Simulation summary

MACE-MPA-0 (machine-learned potential) run on cubic ordered Rb0.5K0.5Au (#225) finished: lowest optical phonon at the zone centre (negative if imaginary) = 23.65 cm⁻¹